Crystal  Symmetry  System  Theory  Remark  top zone-centre optical mode [cm^-1]
ordered Sn$_{0.75}$Ge$_{0.25}$  P$\bar{4}$m2, tetragonal  -2.4% (001) biaxial strain, out-of-plane dimension fixed  PET-OMAD-S (machine-learned potential)  without LO-TO splitting  224